Relaxed structures from a DFT study of a free-standing (001) film of 6 cation layers cut from tetragonal (P42/nmc) ZrO2; indexed on a 3.6 × 3.6 × 5.2 Å cell, with 1 HF taken up on each face per 26 Å² cell

They can include metastable forms, forms that only their symmetry keeps from distorting, and reference structures, such as a clean host or a free molecule. Many lattices were held, and may come from another functional. Learned potentials proposed many of the starting structures, and made any amorphous part.

A film (2 F, 2 H, 24 O and 12 Zr atoms), relaxed in r2SCAN+rVV10:
40
Lattice="5.0837 0 0 0 5.0837 0 0 0 30.2" pbc="T T F"
F 4.097 0.988 7.003
H 2.796 2.903 7.026
O 1.571 1.618 7.185
O 3.436 3.579 7.348
Zr 0.073 2.462 8.126
Zr 2.583 0.245 8.282
O 0.827 4.232 8.737
O 3.852 1.525 9.457
O 1.31 1.457 9.726
O 3.358 4.185 10.08
Zr 0.043 0.097 10.683
Zr 2.634 2.506 11.009
O 0.808 3.511 11.521
O 3.902 1.117 12.058
O 1.358 1.139 12.31
O 3.361 3.515 12.761
Zr 0.094 2.494 13.327
Zr 2.632 0.123 13.644
O 0.816 4.191 14.189
O 3.898 1.494 14.683
O 1.356 1.494 14.927
O 3.358 4.19 15.419
Zr 0.089 0.126 15.966
Zr 2.636 2.49 16.281
O 0.818 3.515 16.846
O 3.9 1.14 17.302
O 1.361 1.118 17.554
O 3.347 3.514 18.082
Zr 0.089 2.513 18.592
Zr 2.577 0.083 18.937
O 0.817 4.183 19.529
O 3.839 1.468 19.891
O 1.287 1.539 20.15
O 3.374 4.223 20.865
Zr 0.013 0.286 21.331
Zr 2.61 2.434 21.47
F 0.944 3.647 22.179
O 4.001 1.516 22.447
O 1.465 1.058 22.695
H 2.053 0.491 23.197

A film (2 F, 2 H, 24 O and 12 Zr atoms), relaxed in r2SCAN+rVV10:
40
Lattice="5.0837 0 0 0 5.0837 0 0 0 29.7" pbc="T T F"
H 2.952 2.911 7.012
F 1.037 4.21 6.992
O 1.667 1.682 7.185
O 3.63 3.552 7.331
Zr 2.513 0.182 8.121
Zr 0.291 2.697 8.273
O 4.276 0.948 8.734
O 1.572 3.961 9.443
O 1.504 1.419 9.733
O 4.225 3.492 10.055
Zr 0.145 0.152 10.682
Zr 2.557 2.753 11
O 3.589 0.96 11.539
O 1.184 4.023 12.036
O 1.209 1.479 12.338
O 3.6 3.531 12.715
Zr 2.566 0.212 13.336
Zr 0.167 2.763 13.636
O 4.198 1.034 14.248
O 1.521 4.016 14.646
O 1.547 1.467 14.963
O 4.145 3.637 15.336
Zr 0.201 0.19 15.973
Zr 2.573 2.744 16.278
O 3.932 1.318 17.002
O 1.087 3.839 17.233
O 1.356 1.291 17.595
O 3.496 3.699 18.024
Zr 4.99 2.413 18.62
Zr 2.238 4.998 18.929
O 3.56 1.359 19.746
O 0.71 3.937 19.769
O 1.008 1.337 20.186
O 3.147 4.119 20.872
Zr 4.831 0.135 21.381
Zr 2.277 2.39 21.449
O 3.788 1.547 22.364
O 0.636 3.509 22.384
F 1.249 0.936 22.647
H 0.003 2.834 22.708

A film (2 F, 2 H, 24 O and 12 Zr atoms), relaxed in r2SCAN+rVV10:
40
Lattice="5.0837 0 0 0 5.0837 0 0 0 29.7" pbc="T T F"
F 1.472 3.493 7.018
H 4.642 4.791 7.038
O 0.843 0.936 7.212
O 3.964 4.15 7.356
Zr 5.081 2.436 8.147
Zr 2.219 5.006 8.3
O 3.318 1.67 8.761
O 0.937 3.742 9.471
O 1.005 1.2 9.76
O 3.367 4.211 10.084
Zr 2.363 2.467 10.711
Zr 5.035 4.951 11.028
O 4.003 1.661 11.567
O 1.325 3.682 12.067
O 1.298 1.141 12.367
O 3.995 4.175 12.745
Zr 5.025 2.407 13.366
Zr 2.343 4.942 13.666
O 3.389 1.593 14.271
O 0.989 3.685 14.683
O 0.961 1.15 14.996
O 3.446 4.071 15.359
Zr 2.312 2.433 16.006
Zr 5.031 4.945 16.308
O 3.676 1.287 17.013
O 1.403 3.847 17.288
O 1.177 1.325 17.619
O 4.029 3.934 18.021
Zr 2.647 0.243 18.651
Zr 0.246 2.693 18.943
O 4.19 1.14 19.683
O 1.636 3.952 19.874
O 1.612 1.428 20.211
O 4.363 3.58 20.892
Zr 0.386 0.182 21.398
Zr 2.632 2.726 21.497
O 3.749 1.052 22.369
O 1.78 4.236 22.428
H 3.07 0.412 22.682
F 1.166 1.693 22.668

A film (2 F, 2 H, 24 O and 12 Zr atoms), relaxed in r2SCAN+rVV10:
40
Lattice="5.0837 0 0 0 5.0837 0 0 0 29.9" pbc="T T F"
F 3.004 1.126 6.979
H 1.681 3.005 6.985
O 2.359 3.704 7.135
O 0.511 1.72 7.592
Zr 3.918 2.653 8.138
Zr 1.626 0.263 8.377
O 5.052 4.205 8.727
O 3.199 1.319 9.502
O 2.747 3.811 9.782
O 0.831 0.981 10.266
Zr 4.288 4.89 10.718
Zr 2.069 2.341 11.142
O 0.418 3.502 11.52
O 3.622 1.235 12.133
O 3.146 3.825 12.435
O 1.24 1.555 12.974
Zr 4.701 2.743 13.403
Zr 2.484 0.204 13.817
O 0.858 4.099 14.233
O 4.038 1.291 14.8
O 3.569 3.787 15.098
O 1.663 0.984 15.664
Zr 0.038 4.878 16.081
Zr 2.909 2.333 16.496
O 1.292 3.536 16.934
O 4.459 1.255 17.458
O 3.986 3.842 17.765
O 2.098 1.565 18.375
Zr 0.463 2.751 18.754
Zr 3.295 0.167 19.183
O 1.706 4.074 19.66
O 4.865 1.252 20.099
O 4.422 3.756 20.402
O 2.557 0.858 21.181
Zr 0.827 4.926 21.533
Zr 3.799 2.352 21.77
O 2.002 3.336 22.428
O 0.127 1.346 22.672
H 1.364 2.692 22.81
F 4.613 3.925 22.921

A film (2 F, 2 H, 24 O and 12 Zr atoms), relaxed in r2SCAN+rVV10:
40
Lattice="5.0837 0 0 0 5.0837 0 0 0 29.9" pbc="T T F"
H 3.396 2.075 6.986
F 2.073 3.955 6.981
O 2.719 1.376 7.135
O 4.565 3.359 7.597
Zr 1.16 2.427 8.139
Zr 3.451 4.819 8.379
O 0.028 0.873 8.727
O 1.878 3.762 9.504
O 2.333 1.271 9.782
O 4.245 4.105 10.271
Zr 0.791 0.191 10.719
Zr 3.01 2.74 11.143
O 4.666 1.585 11.517
O 1.457 3.847 12.135
O 1.936 1.256 12.435
O 3.836 3.521 12.981
Zr 0.381 2.339 13.403
Zr 2.597 4.878 13.819
O 4.229 0.975 14.227
O 1.042 3.789 14.804
O 1.516 1.296 15.096
O 3.413 4.11 15.673
Zr 5.046 0.207 16.081
Zr 2.177 2.746 16.497
O 3.806 1.564 16.919
O 0.622 3.829 17.465
O 1.102 1.237 17.765
O 2.977 3.5 18.383
Zr 4.632 2.345 18.757
Zr 1.767 4.893 19.181
O 3.397 0.98 19.629
O 0.226 3.814 20.118
O 0.68 1.322 20.396
O 2.53 4.211 21.173
Zr 4.19 0.266 21.521
Zr 1.397 2.658 21.761
O 3.076 1.726 22.303
O 4.923 3.709 22.765
F 0.484 1.13 22.919
H 4.245 3.01 22.914
